Q: What does DFT (PBEsol) give for trigonal ordered Hg0.25Cd0.75S0.75Te0.25 [P3m1, trigonal]?
A: The volume is 27.2 Å³ per atom.

Q: What does r2SCAN meta-GGA give for trigonal SrCa2N2 [P-3m1, trigonal]?
A: The lattice constant a is 3.984 Å, the lattice constant c is 6.756 Å, the density is 3.500 g/cm³ and the mean distance to the nearest neighbour is 2.487 Å.

Task: estimate the DFT (PBEsol) result for tetragonal Ba2MgF6 [I4/mmm, tetragonal] (sheared by +2.25% between the [001] and [100] axes).
Answer: calculated band gap 6.94 eV

Q: What does r2SCAN meta-GGA give for monoclinic Ba3IrO6 [C2/m, monoclinic] (biaxial ε_∥ = +1.2%, (010) plane) (remark: doubtful: two programs disagree under PBEsol)?
A: The largest spin moment on one atom is 1.652 μB and the energy relative to the unstrained cell is 2.011 meV/atom.

Q: What does TASK give for monoclinic C6H8P8S8 [C2/m, monoclinic] (under 3 GPa pressure)?
A: The calculated band gap is 0.00 eV.

Task: estimate the SOGGA result for Nb6MoPd [I4/mmm].
Answer: density of states within about 0.2 eV of the Fermi level 0.768 states/eV per atom

Task: estimate the SevenNet-0 (machine-learned potential) result for monoclinic MnCoNiAu6 [Cm, monoclinic].
Answer: formation energy 0.06 eV per atom

Task: estimate the r2SCAN meta-GGA result for Hf3Cr2In3 [Immm] (spins alternating (010) planes) (remark: doubtful: it includes the strain energy of another functional's geometry).
Answer: energy relative to the ferromagnetic start -252.0 meV per Cr atom